Simulation summary

LDA gives TaNbCo4 (space group P-3m1) a near-Fermi-level density of states (DOS, window half-width ≈ 0.4 eV) of 1.577 states/eV per atom, a spin polarization near the Fermi level of -5.37 % and a highest spin magnetic moment among all atomic sites of 0.472 Bohr magnetons.

HSE06 predicts that La2MnZnAs2Se2 (space group P-4m2) (remark: not the ground state) has a near-Fermi-level density of states (DOS, window half-width ≈ 0.4 eV) of 0.417 states/eV per atom and a highest spin magnetic moment among all atomic sites of 4.031 Bohr magnetons.

PBEsol gives Ti3ZrBi2P2 (space group P-6m2) (at 2.5 GPa) a near-Fermi-level density of states (DOS, window half-width ≈ 0.4 eV) of 0.503 states/eV per atom.

r2SCAN gives Li2MgY3S6 (space group C2/m) a near-Fermi-level density of states (DOS, window half-width ≈ 0.4 eV) of 0.228 states/eV per atom.

HSE06 predicts that Zr10MoW (space group P-1) has a near-Fermi-level density of states (DOS, window half-width ≈ 0.4 eV) of 1.008 states/eV per atom.

WC gives BAlPSb (space group P-4m2) a near-Fermi-level density of states (DOS, window half-width ≈ 0.4 eV) of 0.155 states/eV per atom.

rev-vdW-DF2 gives SnPt3Te8 (space group P-3m1) a near-Fermi-level density of states (DOS, window half-width ≈ 0.4 eV) of 0.412 states/eV per atom.

TM gives AuCu5 (space group Pmmn) (+1.5% uniaxial strain along [001]) a near-Fermi-level density of states (DOS, window half-width ≈ 0.4 eV) of 0.304 states/eV per atom.

r²SCAN+rVV10 predicts that TiReTe4 (space group Pmmn) has a near-Fermi-level density of states (DOS, window half-width ≈ 0.4 eV) of 0.422 states/eV per atom.

LDA predicts that TaW3S5Te3 (space group P3m1) (-0.75% biaxial strain in the (0001) plane) has a near-Fermi-level density of states (DOS, window half-width ≈ 0.4 eV) of 0.223 states/eV per atom.

WC gives CoPt2Pd5 (space group I4/mmm) (spins ferromagnetic) a near-Fermi-level density of states (DOS, window half-width ≈ 0.4 eV) of 1.463 states/eV per atom, a spin polarization near the Fermi level of -31.83 % and a highest spin magnetic moment among all atomic sites of 2.181 Bohr magnetons.

optB88-vdW gives P3Se3O2 (space group I4/mmm) a near-Fermi-level density of states (DOS, window half-width ≈ 0.4 eV) of 0.155 states/eV per atom.

SOGGA predicts that TiCo2Ge (space group P42/mmc) has a near-Fermi-level density of states (DOS, window half-width ≈ 0.4 eV) of 0.928 states/eV per atom, a spin polarization near the Fermi level of -2.44 % and a highest spin magnetic moment among all atomic sites of 0.783 Bohr magnetons.

PBEsol gives Mo6Co7 (space group R-3m) (+2.4% uniaxial strain along [0001]) a near-Fermi-level density of states (DOS, window half-width ≈ 0.4 eV) of 1.228 states/eV per atom, a spin polarization near the Fermi level of -4.60 %, a highest spin magnetic moment among all atomic sites of 0.930 Bohr magnetons, an E(ε) − E(0) of 9.461 meV/atom and a uniaxial stress (tension positive) of 10.25 GPa.

HSE06+D3(BJ) predicts that TiNbMo2S8 (space group P-6m2) has a near-Fermi-level density of states (DOS, window half-width ≈ 0.4 eV) of 0.214 states/eV per atom.

HSE06 gives FeCu12In3 (space group P4/mmm) (+3% uniaxial strain along [100]) (remark: doubtful: the run may have ended in a false, metastable or unconverged electronic or spin state) a near-Fermi-level density of states (DOS, window half-width ≈ 0.4 eV) of 0.259 states/eV per atom, a spin polarization near the Fermi level of -15.30 % and a highest spin magnetic moment among all atomic sites of 3.059 Bohr magnetons.

AM05 gives NbCo2 (space group P63/mmc) (-0.5% uniaxial strain along [0001]) a near-Fermi-level density of states (DOS, window half-width ≈ 0.4 eV) of 1.460 states/eV per atom, a spin polarization near the Fermi level of -6.18 % and a highest spin magnetic moment among all atomic sites of 0.610 Bohr magnetons.

r2SCAN gives TiMoGe (space group Pnma) (-1% uniaxial strain along [010]) a near-Fermi-level density of states (DOS, window half-width ≈ 0.4 eV) of 0.502 states/eV per atom, an E(ε) − E(0) of 0.836 meV/atom and a uniaxial stress (tension positive) of -1.695 GPa.

r2SCAN gives NbNiPd (space group Pmmn) a near-Fermi-level density of states (DOS, window half-width ≈ 0.4 eV) of 0.663 states/eV per atom.

HSE06 gives TaNi3Si2 (space group C2/m) a near-Fermi-level density of states (DOS, window half-width ≈ 0.4 eV) of 0.366 states/eV per atom.

r2SCAN gives PtNi3 (space group I4/mmm) (spins alternating (100) planes) a near-Fermi-level density of states (DOS, window half-width ≈ 0.4 eV) of 1.590 states/eV per atom, a highest spin magnetic moment among all atomic sites of 0.599 Bohr magnetons and an E − E(FM start) of 86.86 meV per Ni atom.

HSE06+D3(BJ) predicts that Ti2Se3Te (space group P-6m2) has a near-Fermi-level density of states (DOS, window half-width ≈ 0.4 eV) of 0.270 states/eV per atom.

HSE06 predicts that Ta2Pt2GeSi (space group Pmc21) has a near-Fermi-level density of states (DOS, window half-width ≈ 0.4 eV) of 0.388 states/eV per atom.

PBEsol predicts that Hf3TiFe8 (space group R3m) (-0.75% biaxial strain in the (10-10) plane) (remark: doubtful) has a near-Fermi-level density of states (DOS, window half-width ≈ 0.4 eV) of 0.976 states/eV per atom, a spin polarization near the Fermi level of -11.81 %, a highest spin magnetic moment among all atomic sites of 1.731 Bohr magnetons, an E(ε) − E(0) of 1.596 meV/atom and a mean biaxial stress (tension positive) of -2.535 GPa.